RbCuF4 (P42/m, no. 84) was studied in PBE0, where its net magnetic moment equals 0.0 μB per atom.
Within PBE, MnCoNiSb (F-43m, no. 216) is found to have a net magnetic moment of 1.1 μB per atom.
La2ZnRhO6 (P21/c, no. 14) was studied in r2SCAN (remark: the magnetic order is undecided), where its net magnetic moment equals 0.1 μB per atom.
cubic CsLiMoO4 was studied in r²SCAN0, where its net magnetic moment equals 0.0 μB per atom.
TiBO3 (C2/c) was studied in r²SCAN+U (remark: the magnetic order is undecided), where its net magnetic moment equals 0.2 μB per atom.
Within r2SCAN, L21 HfMnRh2 is found to have a net magnetic moment of 1.2 μB per atom.
Nd2TiO5 (Pnma) was studied in r2SCAN (remark: 4f moments left out), where its net magnetic moment equals 0.0 μB per atom.
Li2CdGe (Fm-3m, no. 225) was studied in r2SCAN, where its net magnetic moment equals 0.0 μB per atom.
Within PBE, Ti3Fe3BeSi2 (P-62m, no. 189) is found to have a net magnetic moment of 0.0 μB per atom.
MgSiF6 (P-31c, no. 163) was studied in r2SCAN, where its net magnetic moment equals 0.0 μB per atom.
Within r2SCAN, KCaCo4As4 (P4/mmm, no. 123) is found to have a net magnetic moment of 0.0 μB per atom.
CsMoCl3 (Cmcm, no. 63) was studied in r²SCAN+U+rVV10, where its net magnetic moment equals 0.0 μB per atom.
Within r2SCAN, RbNiF4 (I4/mcm) (remark: the magnetic order is undecided) is found to have a net magnetic moment of 0.2 μB per atom.
α-Hg2MoO4 was studied in r²SCAN+U, where its net magnetic moment equals 0.0 μB per atom.
LiAlC (R-3m, no. 166) was studied in r²SCAN+rVV10, where its net magnetic moment equals 0.0 μB per atom.
Within r²SCAN+rVV10, Rb2TlInTe4 (I-42m, no. 121) is found to have a net magnetic moment of 0.0 μB per atom.
Within r2SCAN, Ni2PtZnAl2 (P-3m1, no. 164) is found to have a net magnetic moment of 0.0 μB per atom.
Within PBE, NaAgO (I4/mmm, no. 139) is found to have a net magnetic moment of 0.0 μB per atom.
CdPtO3 (P6322) was studied in HSE06, where its net magnetic moment equals 0.0 μB per atom.
Mn2FeSi (F-43m, no. 216) was studied in PBE, where its net magnetic moment equals 0.0 μB per atom.
Lu2CoGe2 (C2/m, no. 12) was studied in r2SCAN, where its net magnetic moment equals 0.0 μB per atom.
Within r²SCAN+rVV10, ScHBr (R-3m, no. 166) is found to have a net magnetic moment of 0.0 μB per atom.
Bi2HgO2Se2 (C2/m, no. 12) was studied in HSE06+D3, where its net magnetic moment equals 0.0 μB per atom.
Within r2SCAN, Sr2AuP (Fm-3m, no. 225) is found to have a net magnetic moment of 0.0 μB per atom.
MnNi6GeTe (Cmcm) was studied in r²SCAN+rVV10 (remark: the magnetic order is undecided), where its net magnetic moment equals 0.0 μB per atom.
PbHgF6 (R-3, no. 148) was studied in PBE, where its net magnetic moment equals 0.0 μB per atom.
CuAuO2 (C2/m, no. 12) was studied in PBE, where its net magnetic moment equals 0.1 μB per atom.
Within r2SCAN, BeB12C2 (R-3m, no. 166) is found to have a net magnetic moment of 0.0 μB per atom.
Within PBE, ScMgPt (Fddd, no. 70) is found to have a net magnetic moment of 0.0 μB per atom.
Within r2SCAN, Lu2Pt3Si5 (Ibam, no. 72) is found to have a net magnetic moment of 0.0 μB per atom.
Fe2AsF3 (P-1, no. 2) was studied in r²SCAN+U, where its net magnetic moment equals 0.0 μB per atom.
Na2CdH4 (Fd-3m, no. 227) was studied in r2SCAN, where its net magnetic moment equals 0.0 μB per atom.